DFT results

HSE06 hybrid DFT predicts that C40Si39Ti (space group Pmm2, No. 25) has an average volume per atom of 10.3 Å³/atom.